Simulation summary

unsupported 5-cation-layer Hf$_{0.5}$Zr$_{0.5}$O$_2$ (111) slab cleaved from the centrosymmetric orthorhombic Pbcn phase, indices defined for lattice constants 4.9, 5.7, 5.2 Å, hafnium and zirconium occupying alternate planes, double-sided adsorption with 2 H$_2$O per side in a 48 Å² cell
functional: PBEsol on r2SCAN+rVV10 geometries
remark: the same calculation in r2SCAN+rVV10 missed its lab check; it may have no barrier to the lower form; only metastable
surface energy γ (mean of both faces, relative to the crystal and free H2O at 0 K): 0.15 J/m^2

freestanding rutile-type GeO$_2$ (P42/mnm) nanosheet with (101) faces and a thickness of 10 cation layers, clean slab
functional: PBEsol on r2SCAN+rVV10 geometries
remark: not checked against measurements
surface energy γ (mean of both faces): 1.61 J/m^2
total energy minus that of the bulk rutile (P42/mnm) phase: 232.8 meV per cation
magnitude of the vacuum-level offset between the two faces: 0.01 eV

a free-standing (011) film of 12 cation layers cut from polar orthorhombic (Pca21) ZrO2, polar axis c, with 3 H2O taken up on each face and 1 × (H⁺ taken off on the positive face and H⁺ added on the negative face) per 38 Å² cell
functional: LDA on r2SCAN+rVV10 geometries
remark: not checked against measurements
surface energy γ (mean of both faces, relative to the crystal and free H2O at 0 K): -0.50 J/m^2
relative energy ΔE taking the bulk m-phase (P21/c) and isolated H$_2$O at 0 K as zero: -58.0 meV per cation

substrate-free (0001) slab of 4 cation planes cut from hexagonal La$_2$O$_3$ (space group P-3m1), Miller indices referred to a 3.9 × 3.9 × 6.1 Å cell, 2×2 surface cell, 1 NH$_3$ adsorbed per 53 Å² cell on each surface
functional: PBEsol on r2SCAN+rVV10 geometries
remark: not checked against measurements
surface energy γ (mean of both faces, relative to the crystal and free NH3 at 0 K): 0.63 J/m^2
energy relative to bulk hexagonal (P-3m1) phase and free NH$_3$ at 0 K: 263.8 meV per cation
energy of adsorption on the initially bare film, per NH$_3$ (negative when energetically favoured): -0.538 eV